Computed values

Within HSE06, a Si vacancy with added H near the interface of SiO2 on the polar faces of 4H-SiC (3.2 Å deep in 4H-SiC, interface 1, Si-face (0001) 4H-SiC/SiO2) (remark: one site in one model) is found to have a total spin magnetization in charge state -3 of 0.00 Bohr magnetons, a d(H–C), shortest bond of the H atom, q = -3 of 1.103 angstrom and an atomic charge of H in the intrinsic atomic orbital basis, charge state -3 of 0.25 e. Within HSE06, Sn_In-H complex near the a-HfO2/a-In3GaZn2O8 interface (within non-crystalline In3GaZn2O8, 1.5 Å from interface no. 1) (remark: one site in one model) is found to have a total spin magnetization in charge state 0 of 0.00 Bohr magnetons. an O vacancy with 2 N in place of 2 O beside it near the interface of amorphous HfO2 on amorphous In2O3 (0.6 Å into the amorphous In2O3 from interface 1) was studied in HSE06 (remark: one site in one model), where its total spin magnetization in charge state -1 equals 1 Bohr magnetons and its maximum Hirshfeld spin moment on a single atom (N), charge state -1 equals 0.82 Bohr magnetons. intralayer Fe interstitial in free-standing monolayer 1T-SnS2 was studied in HSE06 (remark: the same atoms are lower as another defect; may be a broken-symmetry spin state; such sites, shapes and spins missed their lab check), where its N_↑ − N_↓ (q = 0) equals 2 Bohr magnetons. Within HSE06, an As dangling bond (backed by one Al, one Ga and one In) with O in place of the As near the interface of Al2O3 on As-terminated In0.5Ga0.5As(001) (1.1 Å into the In0.5Ga0.5As from interface 1, the upper As-terminated (001) face of In0.5Ga0.5As against Al2O3) (remark: one site in one model) is found to have a total spin magnetization in charge state 0 of 0.00 Bohr magnetons, a d(O–Al), shortest bond of the O atom, q = 0 of 1.718 angstrom and an atomic charge of O in the intrinsic atomic orbital basis, charge state 0 of -0.87 e. a Ge vacancy near the interface of pseudomorphic Si0.75Ge0.25 on Si(001) (3.4 Å into the Si0.75Ge0.25 from interface 1, at a site bonded to 2 Ge + 2 Si) was studied in HSE06 (remark: one site in one model), where its total spin magnetization in charge state -1 equals 1 Bohr magnetons, its shortest distance between neighbouring atoms across the vacancy, Si-Ge, charge state -1 equals 2.86 angstrom and its maximum Hirshfeld spin moment on a single atom (Ge), charge state -1 equals 0.40 Bohr magnetons. a Si dangling bond (backed by two Si and one O) with B in place of the Si near the interface of HfO2/SiO2 on Si(001) (d = 0.6 Å into Si, interface 1: upper Si(001)/SiO2) was studied in HSE06 (remark: one site in one model; its depth differs with its charge), where its total spin magnetization in charge state +1 equals 1 Bohr magnetons, its d(B–O), shortest bond of the B atom, q = +1 equals 1.324 angstrom, its atomic charge of B in the intrinsic atomic orbital basis, charge state +1 equals 0.34 e and its maximum Hirshfeld spin moment on a single atom (Si), charge state +1 equals 0.49 Bohr magnetons. an O vacancy in the interfacial region of orthorhombic Hf0.5Zr0.5O2(100) on amorphous SiO2 (distance from interface 1 into o-Hf0.5Zr0.5O2: 0.7 Å, site bonded to 1 hafnium and 1 zirconium atoms) was studied in HSE06 (remark: one site in one model), where its total spin magnetization in charge state +1 equals 1 Bohr magnetons, its shortest distance between neighbouring atoms across the vacancy, Zr-Hf, charge state +1 equals 3.62 angstrom and its maximum Hirshfeld spin moment on a single atom (Zr), charge state +1 equals 0.45 Bohr magnetons. interstitial hydrogen close to the interface between pseudomorphic Al0.25Ga0.75N and GaN(0001) (5.0 Å into the Al0.25Ga0.75N from interface 1, the Ga face, (0001), of GaN against Al0.25Ga0.75N, bonded to 1 Ga + 1 N at charge +1, bonded to 1 Al + 2 Ga at charge -1) was studied in HSE06 (remark: one site in one model), where its total spin magnetization in charge state 0 equals 1 Bohr magnetons, its atomic charge of H in the intrinsic atomic orbital basis, charge state 0 equals 0.04 e and its maximum Hirshfeld spin moment on a single atom (H), charge state 0 equals 0.35 Bohr magnetons. Within HSE06, H_i point defect near the interface of a-Al2O3 on a-InGa3Zn2O8 (1.9 Å from interface 1 in a-Al2O3, bonded to 1 O for q = +1 and to 1 Ga for q = -1) (remark: one site in one model; the H stays a proton, with its electrons on the stack's own atoms) is found to have a total spin magnetization in charge state 0 of 1 Bohr magnetons, a d(H–O), shortest bond of the H atom, q = 0 of 0.982 angstrom, an atomic charge of H in the intrinsic atomic orbital basis, charge state 0 of 0.33 e and a maximum Hirshfeld spin moment on a single atom (Ga), charge state 0 of 0.40 Bohr magnetons. A Si dangling bond (backed by three Si, a model of the Pb1 centre) near the interface of SiO2/Si(001) (model 4) (0.8 Å deep in Si, measured from interface 2) was studied in HSE06 (remark: one site in one model), where its total spin magnetization in charge state 0 equals 1 Bohr magnetons, its d_min of the Si atom (bond to Si, q = 0) equals 2.373 angstrom, its atomic charge of Si in the intrinsic atomic orbital basis, charge state 0 equals -0.09 e and its maximum Hirshfeld spin moment on a single atom (Si), charge state 0 equals 0.60 Bohr magnetons. Within HSE06, C on Se's site in free-standing monolayer WSSe (Janus 2H) (remark: such sites, shapes and spins missed their lab check) is found to have a N_↑ − N_↓ (q = 0) of 0.0 Bohr magnetons, a d(C–W) to the nearest neighbour at q = 0 of 2.01 angstrom, a Bader charge of C for the defect in charge state 0 of -1.05 e, a N_↑ − N_↓ (q = -1) of 1 Bohr magnetons, a d(C–W) to the nearest neighbour at q = -1 of 2.04 angstrom and a Bader charge of C for the defect in charge state -1 of -1.11 e. a near-interface Ge dangling-bond defect backed by one Ge and two Si at SiO2 on relaxed Si0.25Ge0.75(001) (distance from interface 1 into the Si0.25Ge0.75: 1.4 Å) was studied in HSE06 (remark: one site in one model), where its total spin magnetization in charge state 0 equals 1 Bohr magnetons, its d(Ge–Si), shortest bond of the Ge atom, q = 0 equals 2.375 angstrom, its atomic charge of Ge in the intrinsic atomic orbital basis, charge state 0 equals -0.05 e and its maximum Hirshfeld spin moment on a single atom (Ge), charge state 0 equals 0.53 Bohr magnetons. Cl on S's site in free-standing monolayer WS2 (2H) under 4% biaxial tension was studied in HSE06 (remark: such sites, shapes and spins missed their lab check), where its N_↑ − N_↓ (q = +1) equals 0.0 Bohr magnetons, its d(Cl–W) to the nearest neighbour at q = +1 equals 2.50 angstrom and its Bader charge of Cl for the defect in charge state +1 equals -0.55 e. Within HSE06, a near-interface O vacancy with 2 N substituting for 2 adjacent O in model 2 of a-SiO2 on a-InGaZnO4 (within non-crystalline InGaZnO4, 2.3 Å from interface no. 1) (remark: one site in one model; the defect moves or rebonds away from this site) is found to have a total spin magnetization in charge state +1 of 1 Bohr magnetons and a maximum Hirshfeld spin moment on a single atom (N), charge state +1 of 0.81 Bohr magnetons. interstitial B inside the layer in free-standing monolayer 2H-MoS2 was studied in HSE06 (remark: the same atoms are lower as another defect; such sites, shapes and spins missed their lab check), where its N_↑ − N_↓ (q = -1) equals 0.0 Bohr magnetons, its d(B–Mo) to the nearest neighbour at q = -1 equals 2.09 angstrom and its Bader charge of B for the defect in charge state -1 equals 0.30 e. Cr on Pt's site in free-standing monolayer 1T-PtSe2 was studied in HSE06 (remark: may be a broken-symmetry spin state; such sites, shapes and spins missed their lab check), where its N_↑ − N_↓ (q = +1) equals 1 Bohr magnetons. an O vacancy with added 2 H near the interface of monoclinic HfO2(001) on amorphous SiO2 (1.5 Å into the monoclinic HfO2 from interface 1) was studied in HSE06 (remark: one site in one model), where its total spin magnetization in charge state 0 equals 0.00 Bohr magnetons. an O vacancy near the interface of amorphous HfO2 on amorphous InGaZnO4 (2.4 Å into the amorphous InGaZnO4 from interface 1, at a site bonded to 1 Ga + 2 In + 1 Zn) was studied in HSE06 (remark: one site in one model), where its total spin magnetization in charge state +2 equals 0.00 Bohr magnetons and its shortest distance between neighbouring atoms across the vacancy, Zn-In, charge state +2 equals 3.14 angstrom. oxygen vacancy near the interface of silicon (001) with Si2N2O (within a-Si2N2O, 2.8 Å beyond interface 2, first shell of 2 Si) was studied in HSE06 (remark: one site in one model), where its total spin magnetization in charge state +2 equals 0.00 Bohr magnetons and its minimum silicon–silicon separation across the vacancy in the +2 charge state equals 5.17 angstrom. a Si dangling bond (backed by two Si and one Ge) with added F near the interface of SiO2 on Si0.75Ge0.25(110) strained to Si (distance from interface 2 into the Si0.75Ge0.25: 0.9 Å) was studied in HSE06 (remark: one site in one model), where its total spin magnetization in charge state 0 equals 0.00 Bohr magnetons, its d(F–Si), shortest bond of the F atom, q = 0 equals 1.615 angstrom and its atomic charge of F in the intrinsic atomic orbital basis, charge state 0 equals -0.54 e. Cl on S's site with added H near the interface of amorphous HfO2 on monolayer MoS2 (1.3 Å into the monolayer MoS2 from interface 1) was studied in HSE06+D3(BJ) (remark: one site in one model), where its total spin magnetization in charge state 0 equals 2 Bohr magnetons and its maximum Hirshfeld spin moment on a single atom (Mo), charge state 0 equals 0.76 Bohr magnetons. Within HSE06, a vacant N site near the interface of Si3N4 on both polar faces of Al0.25Ga0.75N (3.3 Å deep in Al0.25Ga0.75N from interface 2, the N-polar (000-1) face of Al0.25Ga0.75N in contact with Si3N4, coordinated by 1 Al and 3 Ga) (remark: one site in one model) is found to have a total spin magnetization in charge state +3 of 0.00 Bohr magnetons and a shortest distance between neighbouring atoms across the vacancy, Al-Ga, charge state +3 of 3.64 angstrom. an isolated Cu atom dissolved interstitially in an amorphous Si-rich SiN:H dielectric (H atomic fraction 13%) (q = -1, ensemble mean over amorphous models, lowest-energy site in each) was studied in r²SCAN (remark: the glass is a bond-switching model; the guest binds to a flaw of the glass in some cells), where its spin moment of the whole cell (N↑ − N↓) equals 0 Bohr magnetons. Within HSE06, a vacant O site near the interface of SiO2 on both polar faces of GaN (1.8 Å into the amorphous SiO2 from interface 2, the N face, (000-1), of GaN against SiO2, at a site bonded to 1 Ga + 1 Si) (remark: one site in one model; the defect moves or rebonds away from this site) is found to have a total spin magnetization in charge state +1 of 1 Bohr magnetons, a shortest distance between neighbouring atoms across the vacancy, Si-Ga, charge state +1 of 2.93 angstrom and a maximum Hirshfeld spin moment on a single atom (Ga), charge state +1 of 0.38 Bohr magnetons. Within HSE06, S on Te's site in free-standing monolayer 2H-MoTe2 (remark: such sites, shapes and spins missed their lab check) is found to have a N_↑ − N_↓ (q = 0) of 0.0 Bohr magnetons, a d(S–Mo) to the nearest neighbour at q = 0 of 2.39 angstrom and a Bader charge of S for the defect in charge state 0 of -0.81 e. Within HSE06, the in-layer Mn interstitial defect in free-standing ML 2H-WSe2 (remark: the same atoms are lower as another defect; may be a broken-symmetry spin state; such sites, shapes and spins missed their lab check) is found to have a N_↑ − N_↓ (q = -1) of 2 Bohr magnetons. a P_b-type Ge dangling bond (•Ge≡Ge3) near the interface between Ge(001) and nitrided GeO2 (0.9 Å deep in Ge, measured from interface 2) was studied in HSE06 (remark: one site in one model), where its total spin magnetization in charge state -1 equals 0.00 Bohr magnetons, its d_min of the Ge atom (bond to Ge, q = -1) equals 2.532 angstrom and its atomic charge of Ge in the intrinsic atomic orbital basis, charge state -1 equals -0.07 e. Within HSE06, interstitial H near the interface of amorphous Al2O3 on amorphous InGaZnO4 (1.7 Å into the amorphous InGaZnO4 from interface 2, bonded to 1 O at charge +1, bonded to 1 In at charge -1) (remark: one site in one model) is found to have a total spin magnetization in charge state +1 of 0.00 Bohr magnetons, a d(H–O), shortest bond of the H atom, q = +1 of 0.966 angstrom and an atomic charge of H in the intrinsic atomic orbital basis, charge state +1 of 0.39 e. Within HSE06, a missing O atom near the SiO2-on-Si3N4 interface (within a-SiO2, 0.4 Å beyond interface 1, first shell of 2 Si) (remark: one site in one model) is found to have a total spin magnetization in charge state +2 of 0.00 Bohr magnetons and a minimum silicon–silicon separation across the vacancy in the +2 charge state of 4.07 angstrom. Within HSE06, an amorphous Al2O3/bixbyite In2O3(001) heterostructure containing a near-interface Sn_In center with extra H (in the bixbyite In2O3 region, d = 0.9 Å from interface 1) (remark: one site in one model; the passivant doesn't stay bonded at the defect; its depth differs with its charge) is found to have a total spin magnetization in charge state +1 of 1 Bohr magnetons and a maximum Hirshfeld spin moment on a single atom (H), charge state +1 of 0.42 Bohr magnetons. Within RPBE-D3(0) on r²SCAN+rVV10 geometries, a single Br atom on freestanding graphene with a pore formed by removing one C₆ ring and replacing the 6 edge atoms with N (at the TS for diffusion through the layer) (remark: the spin state depends on the k-mesh) is found to have a magnetic moment from the integrated net spin density of 1.97 Bohr magnetons.